Relaxed structures from a DFT study of the reaction C5H5* → C5H4* + H* (ligand's decomposition on a metal; following CpH → C5H5* + H) on bare W(110)

They can include metastable forms and reference structures, such as a clean host or a free molecule. Learned potentials proposed many of the starting structures, and made any amorphous part.

A slab (C5H5W64), relaxed in r2SCAN+rVV10 with the first 32 atoms held:
74
Lattice="10.9511 0 0 -3.6504 10.3248 0 0 0 22.5" pbc="T T F"
W 0.913 1.291 6
W 3.65 1.291 6
W 6.388 1.291 6
W 9.126 1.291 6
W 0 3.872 6
W 2.738 3.872 6
W 5.475 3.872 6
W 8.213 3.872 6
W -0.913 6.453 6
W 1.825 6.453 6
W 4.563 6.453 6
W 7.301 6.453 6
W -1.825 9.034 6
W 0.913 9.034 6
W 3.65 9.034 6
W 6.388 9.034 6
W 0 0 8.235
W 2.738 0 8.235
W 5.476 0 8.235
W 8.213 0 8.235
W -0.913 2.581 8.235
W 1.825 2.581 8.235
W 4.563 2.581 8.235
W 7.301 2.581 8.235
W -1.825 5.162 8.235
W 0.913 5.162 8.235
W 3.65 5.162 8.235
W 6.388 5.162 8.235
W -2.738 7.744 8.235
W 0 7.744 8.235
W 2.738 7.744 8.235
W 5.475 7.744 8.235
W -1.838 9.016 10.445
W 0.912 1.285 10.478
W 3.642 1.279 10.481
W 6.373 1.301 10.493
W 9.126 1.291 10.463
W 0.019 3.861 10.484
W 2.752 3.861 10.494
W 5.483 3.882 10.462
W 8.223 3.871 10.479
W -0.908 6.447 10.48
W 1.826 6.454 10.462
W 4.559 6.462 10.48
W 7.3 6.451 10.483
W 0.908 9.033 10.477
W 3.634 9.048 10.484
W 6.381 9.036 10.481
W 8.212 0.015 12.634
W 10.922 0.003 12.62
W -0.894 2.572 12.64
W 7.354 2.603 12.612
W -1.819 5.166 12.648
W 0.927 5.166 12.635
W 3.652 5.221 12.612
W 6.401 5.18 12.622
W 0.013 7.718 12.619
W 5.478 7.749 12.648
W -2.731 7.753 12.624
W 2.723 7.759 12.639
W 5.436 0.005 12.741
W 1.843 2.546 12.741
W -0.925 10.309 12.653
W 4.603 2.638 12.752
C 3.848 0.26 14.657
C 2.612 1.133 14.657
C 5.007 1.189 14.749
C 3.098 2.536 14.749
C 4.533 2.543 14.954
H 5.953 0.885 15.192
H 2.495 3.325 15.192
H 1.791 0.825 15.297
H 0.183 9.708 15.297
H 5.067 3.299 15.509

A slab (C5H5W64), relaxed in r2SCAN+rVV10 with the first 32 atoms held:
74
Lattice="10.9511 0 0 -3.6504 10.3248 0 0 0 22.5" pbc="T T F"
W 0.913 1.291 6
W 3.65 1.291 6
W 6.388 1.291 6
W 9.126 1.291 6
W 0 3.872 6
W 2.738 3.872 6
W 5.475 3.872 6
W 8.213 3.872 6
W -0.913 6.453 6
W 1.825 6.453 6
W 4.563 6.453 6
W 7.301 6.453 6
W -1.825 9.034 6
W 0.913 9.034 6
W 3.65 9.034 6
W 6.388 9.034 6
W 0 0 8.235
W 2.738 0 8.235
W 5.476 0 8.235
W 8.213 0 8.235
W -0.913 2.581 8.235
W 1.825 2.581 8.235
W 4.563 2.581 8.235
W 7.301 2.581 8.235
W -1.825 5.162 8.235
W 0.913 5.162 8.235
W 3.65 5.162 8.235
W 6.388 5.162 8.235
W -2.738 7.744 8.235
W 0 7.744 8.235
W 2.738 7.744 8.235
W 5.475 7.744 8.235
W 5.491 3.886 10.448
W 0.918 1.287 10.481
W 3.656 1.266 10.479
W 6.383 1.301 10.494
W 9.129 1.289 10.482
W 0.008 3.866 10.48
W 2.744 3.86 10.482
W 8.225 3.866 10.483
W -0.91 6.444 10.484
W 1.832 6.448 10.47
W 4.559 6.456 10.471
W 7.306 6.456 10.483
W -1.839 9.028 10.465
W 0.9 9.024 10.464
W 3.634 9.047 10.491
W 6.385 9.036 10.476
W -0.896 2.57 12.646
W 0.931 5.139 12.644
W -1.821 5.151 12.648
W 3.65 5.183 12.639
W 6.4 5.183 12.603
W 0.014 7.712 12.612
W 2.736 7.726 12.642
W 5.48 7.745 12.643
W -2.724 7.755 12.634
W -3.639 10.319 12.639
W 4.595 10.299 12.646
W 2.759 0.001 12.68
W 1.824 2.575 12.668
W 7.317 2.567 12.66
W 4.583 2.662 12.684
W 1.827 10.266 12.808
C 3.324 1.68 14.53
C 3.915 0.264 14.633
C 5.675 1.853 14.637
C 4.437 2.626 14.8
C 5.387 0.404 14.87
H 2.379 1.91 15.039
H 6.623 2.262 15.015
H -0.234 9.834 15.24
H 4.33 3.476 15.46
H 2.214 10.199 15.685

A slab (C5H5W64), relaxed in r2SCAN+rVV10 with the first 32 atoms held:
74
Lattice="10.9511 0 0 -3.6504 10.3248 0 0 0 22.5" pbc="T T F"
W 0.913 1.291 6
W 3.65 1.291 6
W 6.388 1.291 6
W 9.126 1.291 6
W 0 3.872 6
W 2.738 3.872 6
W 5.475 3.872 6
W 8.213 3.872 6
W -0.913 6.453 6
W 1.825 6.453 6
W 4.563 6.453 6
W 7.301 6.453 6
W -1.825 9.034 6
W 0.913 9.034 6
W 3.65 9.034 6
W 6.388 9.034 6
W 0 0 8.235
W 2.738 0 8.235
W 5.476 0 8.235
W 8.213 0 8.235
W -0.913 2.581 8.235
W 1.825 2.581 8.235
W 4.563 2.581 8.235
W 7.301 2.581 8.235
W -1.825 5.162 8.235
W 0.913 5.162 8.235
W 3.65 5.162 8.235
W 6.388 5.162 8.235
W -2.738 7.744 8.235
W 0 7.744 8.235
W 2.738 7.744 8.235
W 5.475 7.744 8.235
W 3.635 1.277 10.449
W 0.9 1.296 10.483
W 6.382 1.303 10.482
W 9.118 1.296 10.48
W -0.003 3.874 10.482
W 2.743 3.862 10.494
W 5.47 3.896 10.479
W 8.208 3.876 10.481
W 1.841 6.441 10.491
W -0.909 6.451 10.476
W 4.576 6.464 10.464
W 7.314 6.459 10.465
W -1.83 9.032 10.483
W 0.916 9.031 10.471
W 3.644 9.039 10.471
W 6.386 9.043 10.484
W -0.004 0.011 12.648
W 8.195 0.023 12.644
W 10.022 2.593 12.646
W 0.88 5.189 12.646
W 9.115 5.168 12.639
W -0.005 7.742 12.643
W 8.199 7.732 12.633
W 2.739 7.761 12.642
W 5.461 7.776 12.612
W -0.924 10.305 12.604
W 1.826 10.305 12.639
W 4.543 2.501 12.685
W 1.809 2.596 12.659
W 7.302 2.588 12.668
W 6.367 5.16 12.68
W 3.648 5.221 12.808
C 5.802 3.488 14.532
C 3.451 3.314 14.635
C 5.21 4.904 14.635
C 4.69 2.541 14.8
C 3.738 4.762 14.87
H 2.503 2.904 15.012
H 6.746 3.259 15.044
H 5.708 5.659 15.241
H 4.796 1.693 15.463
H 3.259 5.291 15.685

A slab (C5H5W64), relaxed in r2SCAN+rVV10 with the first 32 atoms held:
74
Lattice="10.9511 0 0 -3.6504 10.3248 0 0 0 22.5" pbc="T T F"
W 0.913 1.291 6
W 3.65 1.291 6
W 6.388 1.291 6
W 9.126 1.291 6
W 0 3.872 6
W 2.738 3.872 6
W 5.476 3.872 6
W 8.213 3.872 6
W -0.913 6.453 6
W 1.825 6.453 6
W 4.563 6.453 6
W 7.301 6.453 6
W -1.825 9.034 6
W 0.913 9.034 6
W 3.65 9.034 6
W 6.388 9.034 6
W 0 0 8.235
W 2.738 0 8.235
W 5.476 0 8.235
W 8.213 0 8.235
W -0.913 2.581 8.235
W 1.825 2.581 8.235
W 4.563 2.581 8.235
W 7.301 2.581 8.235
W -1.825 5.162 8.235
W 0.913 5.162 8.235
W 3.65 5.162 8.235
W 6.388 5.162 8.235
W -2.738 7.744 8.235
W 0 7.744 8.235
W 2.738 7.744 8.235
W 5.476 7.744 8.235
W 8.226 3.89 10.445
W 0.913 1.29 10.463
W 3.666 1.281 10.494
W 6.396 1.302 10.481
W 9.126 1.296 10.477
W 0.007 3.869 10.48
W 2.754 3.857 10.484
W 5.481 3.874 10.477
W 1.829 6.444 10.48
W -0.912 6.454 10.483
W 4.562 6.452 10.462
W 7.296 6.459 10.48
W -1.835 9.035 10.48
W 0.905 9.024 10.463
W 3.636 9.044 10.494
W 6.369 9.045 10.485
W 10.932 0.008 12.639
W -0.884 2.578 12.62
W 1.827 2.567 12.634
W 3.665 5.147 12.639
W 0.911 5.155 12.648
W 6.376 5.188 12.62
W 9.119 5.152 12.624
W -0.013 7.725 12.623
W 2.735 7.687 12.612
W 5.461 7.74 12.634
W 8.207 7.738 12.648
W -0.965 10.303 12.612
W 8.195 0.035 12.741
W 4.603 2.576 12.741
W 7.314 2.598 12.651
W 1.786 10.269 12.751
C 6.94 0.048 14.748
C 7.428 1.451 14.656
C 6.192 2.325 14.658
C 5.033 1.398 14.75
C 5.505 0.043 14.954
H 4.088 1.702 15.194
H 3.891 9.584 15.191
H 8.251 1.758 15.294
H 6.208 3.202 15.296
H 1.32 9.611 15.508

A slab (C5H5W64), relaxed in r2SCAN+rVV10 with the first 32 atoms held:
74
Lattice="10.9511 0 0 -3.6504 10.3248 0 0 0 22.5" pbc="T T F"
W 0.913 1.291 6
W 3.65 1.291 6
W 6.388 1.291 6
W 9.126 1.291 6
W 0 3.872 6
W 2.738 3.872 6
W 5.476 3.872 6
W 8.213 3.872 6
W -0.913 6.453 6
W 1.825 6.453 6
W 4.563 6.453 6
W 7.301 6.453 6
W -1.825 9.034 6
W 0.913 9.034 6
W 3.65 9.034 6
W 6.388 9.034 6
W 0 0 8.235
W 2.738 0 8.235
W 5.476 0 8.235
W 8.213 0 8.235
W -0.913 2.581 8.235
W 1.825 2.581 8.235
W 4.563 2.581 8.235
W 7.301 2.581 8.235
W -1.825 5.162 8.235
W 0.913 5.162 8.235
W 3.65 5.162 8.235
W 6.388 5.162 8.235
W -2.738 7.744 8.235
W 0 7.744 8.235
W 2.738 7.744 8.235
W 5.476 7.744 8.235
W 0.909 1.295 10.482
W 3.654 1.286 10.489
W 6.387 1.273 10.488
W 9.108 1.305 10.512
W 0.013 3.866 10.481
W 2.748 3.866 10.477
W 5.491 3.86 10.489
W 8.226 3.882 10.457
W 1.823 6.442 10.478
W -0.915 6.455 10.478
W 4.568 6.45 10.462
W 7.295 6.461 10.469
W -1.833 9.039 10.48
W 0.888 9.017 10.454
W 3.635 9.015 10.455
W 6.377 9.044 10.481
W 2.727 0.02 12.643
W -1.811 5.207 12.599
W 0.928 5.154 12.636
W 3.669 5.169 12.642
W 6.402 5.209 12.63
W 2.761 7.712 12.616
W -2.735 7.765 12.645
W 5.468 7.753 12.635
W -0.891 2.597 12.679
W 1.826 2.586 12.659
W 4.537 2.635 12.672
W -0.015 7.759 12.65
W -3.635 10.323 12.652
W 1.819 10.308 12.691
W 4.591 10.285 12.733
W 7.337 2.674 12.757
H 1.458 8.581 13.714
C 6.689 0.832 14.223
C 6.168 2.173 14.571
C 8.121 0.752 14.731
C 8.47 2.218 14.787
H 5.113 2.366 14.857
C 7.268 3 14.991
H 9.428 2.569 15.184
H 7.201 3.978 15.45
H 8.37 0.095 15.568

A slab (C5H5W64), relaxed in r2SCAN+rVV10 with the first 32 atoms held:
74
Lattice="10.9511 0 0 -3.6504 10.3248 0 0 0 22.5" pbc="T T F"
W 0.913 1.291 6
W 3.65 1.291 6
W 6.388 1.291 6
W 9.126 1.291 6
W 0 3.872 6
W 2.738 3.872 6
W 5.476 3.872 6
W 8.213 3.872 6
W -0.913 6.453 6
W 1.825 6.453 6
W 4.563 6.453 6
W 7.301 6.453 6
W -1.825 9.034 6
W 0.913 9.034 6
W 3.65 9.034 6
W 6.388 9.034 6
W 0 0 8.235
W 2.738 0 8.235
W 5.476 0 8.235
W 8.213 0 8.235
W -0.913 2.581 8.235
W 1.825 2.581 8.235
W 4.563 2.581 8.235
W 7.301 2.581 8.235
W -1.825 5.162 8.235
W 0.913 5.162 8.235
W 3.65 5.162 8.235
W 6.388 5.162 8.235
W -2.738 7.744 8.235
W 0 7.744 8.235
W 2.738 7.744 8.235
W 5.476 7.744 8.235
W 0.92 1.285 10.469
W 3.675 1.273 10.491
W 6.397 1.296 10.493
W 9.129 1.3 10.48
W 0 3.871 10.479
W 2.735 3.868 10.466
W 5.478 3.872 10.482
W 8.217 3.884 10.465
W 1.83 6.448 10.477
W -0.911 6.452 10.487
W 4.564 6.452 10.463
W 7.303 6.456 10.475
W -1.827 9.036 10.48
W 0.911 9.025 10.466
W 3.639 9.042 10.491
W 6.381 9.042 10.476
W 0.002 0.011 12.638
W 2.731 0.003 12.636
W -0.889 2.58 12.619
W 1.839 2.582 12.631
W 0.914 5.148 12.644
W 9.112 5.141 12.638
W 3.646 5.166 12.649
W 6.412 5.162 12.64
W -0.021 7.715 12.616
W 2.743 7.674 12.62
W 5.473 7.73 12.615
W 8.213 7.737 12.637
W 8.26 0.003 12.724
W 4.566 2.622 12.701
W 7.297 2.555 12.7
W 1.806 10.23 12.783
H 4.919 4.34 13.766
C 5.718 1.648 14.236
C 7.211 1.279 14.521
C 3.425 10.126 14.7
C 4.908 0.611 14.888
H 4.238 9.511 15.097
C 2.068 9.791 15.078
H 3.891 0.73 15.238
H 7.76 1.81 15.308
H 1.781 8.866 15.558

A slab (C5H5W64), relaxed in r2SCAN+rVV10 with the first 32 atoms held:
74
Lattice="10.9511 0 0 -3.6504 10.3248 0 0 0 22.5" pbc="T T F"
W 0.913 1.291 6
W 3.65 1.291 6
W 6.388 1.291 6
W 9.126 1.291 6
W 0 3.872 6
W 2.738 3.872 6
W 5.476 3.872 6
W 8.213 3.872 6
W -0.913 6.453 6
W 1.825 6.453 6
W 4.563 6.453 6
W 7.301 6.453 6
W -1.825 9.034 6
W 0.913 9.034 6
W 3.65 9.034 6
W 6.388 9.034 6
W 0 0 8.235
W 2.738 0 8.235
W 5.476 0 8.235
W 8.213 0 8.235
W -0.913 2.581 8.235
W 1.825 2.581 8.235
W 4.563 2.581 8.235
W 7.301 2.581 8.235
W -1.825 5.162 8.235
W 0.913 5.162 8.235
W 3.65 5.162 8.235
W 6.388 5.162 8.235
W -2.738 7.744 8.235
W 0 7.744 8.235
W 2.738 7.744 8.235
W 5.476 7.744 8.235
W 0.895 9.01 10.447
W 0.914 1.295 10.467
W 3.655 1.285 10.481
W 6.384 1.288 10.499
W 9.107 1.31 10.495
W 0.006 3.873 10.479
W 2.739 3.874 10.466
W 5.497 3.859 10.495
W 8.21 3.868 10.487
W -0.923 6.445 10.484
W 1.825 6.454 10.477
W 4.565 6.457 10.464
W 7.297 6.459 10.478
W -1.825 9.033 10.477
W 3.643 9.035 10.482
W 6.39 9.034 10.467
W 0.015 0.018 12.633
W 2.729 0.019 12.63
W -0.877 2.606 12.627
W 1.836 2.589 12.645
W 4.513 2.659 12.633
W -1.821 5.175 12.626
W 0.928 5.168 12.641
W 3.657 5.192 12.627
W 6.397 5.215 12.624
W 2.748 7.748 12.638
W -2.729 7.766 12.646
W 5.475 7.751 12.647
W 4.659 10.298 12.626
W -0.014 7.751 12.652
W 1.777 10.316 12.717
W 7.316 2.609 12.965
H 1.465 8.595 13.757
C 6.163 1.129 14.412
C 7.586 1.092 14.67
C 5.788 2.48 14.739
H 8.185 0.154 14.757
H 4.749 2.858 14.821
C 8.053 2.365 15.152
C 6.926 3.236 15.185
H 9.045 2.581 15.524
H 6.906 4.245 15.57
